Computed values

non-crystalline HfO2 layer over a non-crystalline In3GaZn2O8 underlayer, W on In's site with added H (charge +4; 4.5 Å into the amorphous In3GaZn2O8 from the interface; nearest its centre are O at 1.3 Å, W at 1.5 Å and H at 1.5 Å) in a stack
functional: PBEsol on HSE06 geometries
remark: atoms' shifts narrowly missed their lab check; one small model of the interface; includes a wider rearrangement of the stack
defect-induced In 3d BE shift in the initial-state approximation (one atom, 2.6 Å from the defect center): 0.90 eV
defect-induced O 1s BE shift in the initial-state approximation (one atom, 3.1 Å from the defect center): 1.01 eV
initial-state O 1s BE shift due to the defect for the atom with the lower of 2 distinct values 3.2 Å from its center: 0.58 eV
initial-state contribution to the defect-induced O 1s binding-energy shift ΔEB of an individual atom 3.2 Å from the defect center (algebraically higher of 2 distinct shifts at that distance): 1.03 eV
defect-induced In 3d BE shift in the initial-state approximation (one atom, 3.4 Å from the defect center): 0.90 eV
defect-induced Ga 2p BE shift in the initial-state approximation (one atom, 3.8 Å from the defect center): 0.74 eV